Calculated properties

[r2SCAN meta-GGA] MnPd11 (Immm, #71), (110)-layered antiferromagnetic order: magnetic moment = 0.00 μ_B/atom
[vdW-DF-cx] CoPtCu5 (Cm, #8), (001)-plane biaxial strain: -1%: magnetic moment = 0.22 μ_B/atom
[r2SCAN+D3(BJ)] NbV2Se4Te2 (P3m1), on the lattice of NbMo2Se4Te2: magnetic moment = 0.13 μ_B/atom
[DFT (PBEsol)] IrCoZn2 (P4/mmm, #123) (remark: doubtful: it relaxed to a cell whose proportions differ from the given one's by over 8%): magnetic moment = 0.23 μ_B/atom
[DFT-LDA] CrCo2Ge (P4/mmm), +1.6% biaxial strain in the (110) plane: magnetic moment = 1.00 μ_B/atom
[HSE03] La2Rh4FeBi3 (P-4m2) (remark: not the ground state): magnetic moment = 0.28 μ_B/atom
[r2SCAN meta-GGA] Fe6PtNi (P4/mmm, #123), P4/mmm ordering, 33% unlike pairs (remark: doubtful: it relaxed to a cell whose proportions differ from the given one's by over 8%): magnetic moment = 2.32 μ_B/atom
[HSE12s] MnFe4Pt3Pd4 (Pmmm, #47) (remark: not the ground state; doubtful: the run may have ended in a false, metastable or unconverged electronic or spin state): magnetic moment = 1.72 μ_B/atom
[DFT (PBEsol)] MnS2 (Fd-3m): magnetic moment = 0.93 μ_B/atom
[r2SCAN meta-GGA] rhombohedral BFO, (11-20)-plane biaxial strain: +1%: magnetic moment = 0.00 μ_B/atom [experiment: BiFeO3 (perovskite): saturation moment per atom 0.01 μB (in a saturating field, 5 K, weak ferromagnetism of canted antiferromagnet, epitaxial film, SQUID magnetometry)]
[DFT-LDA] Fe4PtNi (P6/mmm, #191), ε_biax = +2% in the (0001) plane, all other strains zero: magnetic moment = 1.49 μ_B/atom
[r2SCAN meta-GGA] Hf3Zr2CrN6 (P2/m, #10), [100] axis strained by +2%, remaining dimensions unchanged: magnetic moment = 0.18 μ_B/atom
[HSE06 hybrid DFT] barium gadolinium niobate (Fm-3m, #225): magnetic moment = 0.70 μ_B/atom
[DFT-LDA] Cs2InCrBr6 (Fm-3m, #225) (remark: not the ground state): magnetic moment = 0.30 μ_B/atom
[DFT (PBEsol)] Fe2Ni12AlGa (I4/mmm): magnetic moment = 0.69 μ_B/atom
[DFT (PBEsol)] Co2PtNi3 (P3m1, #156): magnetic moment = 0.95 μ_B/atom